Simulation summary

When Ti2Co (I4/mmm) (+2.4% [110] uniaxial strain) is calculated with LDA (VWN), the density of states within about 0.2 eV of the Fermi energy is 0.976 states/eV per atom, the average Fermi velocity is 2.578 10⁵ m/s and the largest local spin magnetic moment μ_spin is 0.000 μB.
When SrTiB4 (P6/mmm) is calculated with PBEsol, the density of states within about 0.2 eV of the Fermi energy is 0.335 states/eV per atom.
When BaSnBi2 (Cmcm) is calculated with LDA, the density of states within about 0.2 eV of the Fermi energy is 0.445 states/eV per atom.
When Mn4NiAl5 (P4/mmm) is calculated with PBEsol, the density of states within about 0.2 eV of the Fermi energy is 0.505 states/eV per atom, the spin polarization P close to the Fermi level is -32.52 %, the largest local spin magnetic moment μ_spin is 2.222 μB, the MAE (positive for easy axis) is 0.123 meV/atom, the magneto-crystalline anisotropy energy (MAE) per volume (positive values favour an easy axis) is 1.580 MJ/m³ and the orbital magnetic moment of the most magnetic element is 0.030 μB.
We ran rev-vdW-DF2 on In2GaTe2S (P4mm) (at 2 GPa) and found that its density of states within about 0.2 eV of the Fermi energy is 0.376 states/eV per atom.
When MgCdCo2Te4 (I-4m2) is calculated with HSE06, the density of states within about 0.2 eV of the Fermi energy is 0.208 states/eV per atom, the spin polarization P close to the Fermi level is 88.57 % and the largest local spin magnetic moment μ_spin is 1.565 μB.
We ran r²SCAN on BaWP3 (C2/m) and found that its density of states within about 0.2 eV of the Fermi energy is 0.325 states/eV per atom.
When Co2NiCu2Al5 (Cm) is calculated with HSE06, the density of states within about 0.2 eV of the Fermi energy is 0.320 states/eV per atom.
We ran r²SCAN on HgGeZn2Te4 (C2/m) (fixed HgSnZn2Te4 cell) and found that its density of states within about 0.2 eV of the Fermi energy is 0.271 states/eV per atom.
We ran LDA on Ag7Al (Pmmm) and found that its density of states within about 0.2 eV of the Fermi energy is 0.276 states/eV per atom.
When ScAuSn (P-6m2) is calculated with HSEsol, the density of states within about 0.2 eV of the Fermi energy is 0.376 states/eV per atom and the average Fermi velocity is 6.731 10⁵ m/s.
We ran LDA on Mg6NiGa2 (P-62m) (remark: doubtful) and found that its density of states within about 0.2 eV of the Fermi energy is 0.363 states/eV per atom.
We ran PBEsol on Cd3SbBr3 (Pm-3m) (under biaxial strain of -3.6% in the (111) plane) and found that its density of states within about 0.2 eV of the Fermi energy is 0.171 states/eV per atom, its E_strained − E_unstrained is 14.26 meV/atom and its average in-plane normal stress (+ tensile, − compressive) is -2.261 GPa.
When PdCo6 (C2/m) is calculated with r2SCAN-L, the density of states within about 0.2 eV of the Fermi energy is 0.905 states/eV per atom, the spin polarization P close to the Fermi level is -71.00 % and the largest local spin magnetic moment μ_spin is 1.747 μB.
When Mo2S3 (P2_1/m) (+1% [010] uniaxial strain) is calculated with r²SCAN, the density of states within about 0.2 eV of the Fermi energy is 0.416 states/eV per atom.
When Cu2SnS3 (P-3m1) (fixed Cd2SnS3 cell) is calculated with LDA, the density of states within about 0.2 eV of the Fermi energy is 0.208 states/eV per atom.
We ran PBEsol on Hf2GaC (R3m) (remark: doubtful: the average over energy may be far from the value at the Fermi level itself, and can even change the other way) and found that its density of states within about 0.2 eV of the Fermi energy is 0.273 states/eV per atom.
When YZnSn (P63/mmc) (-0.5% biaxial strain in the (0001) plane) is calculated with r²SCAN, the density of states within about 0.2 eV of the Fermi energy is 0.441 states/eV per atom and the average in-plane normal stress (+ tensile, − compressive) is -0.440 GPa.
When Pt4CoAl5 (P4/mmm) (+3% shear deformation between [001] and [100]) is calculated with v2-sregTM, the density of states within about 0.2 eV of the Fermi energy is 0.336 states/eV per atom, the spin polarization P close to the Fermi level is 7.43 % and the largest local spin magnetic moment μ_spin is 0.871 μB.
We ran LDA on LaPb (I4_1/amd) and found that its density of states within about 0.2 eV of the Fermi energy is 0.715 states/eV per atom and its average Fermi velocity is 5.310 10⁵ m/s.
We ran PBEsol on ScCuNiGe2 (I-4m2) and found that its density of states within about 0.2 eV of the Fermi energy is 0.417 states/eV per atom.
We ran r²SCAN on La2Rh4NiAs3 (P-4m2) and found that its density of states within about 0.2 eV of the Fermi energy is 0.639 states/eV per atom.
We ran r2SCAN+SOC on Sc4Pd5In (P4/mmm) and found that its density of states within about 0.2 eV of the Fermi energy is 0.586 states/eV per atom.
When YPd2Al (P6_3/mmc) (+2% equibiaxial strain in (0001), other strain components zero) is calculated with PBEsol, the density of states within about 0.2 eV of the Fermi energy is 0.566 states/eV per atom, the E_strained − E_unstrained is 12.16 meV/atom and the average in-plane normal stress (+ tensile, − compressive) is 5.125 GPa.